{"formula": "Zn2Co2N", "sg": "P4/mmm, No. 123", "xc": "DFT (r2SCAN)", "remark": "doubtful: the cell and its end members may not have kept one structure", "energy of mixing from Co4N and Zn4N in the Pm-3m structure [meV/atom]": -65.59}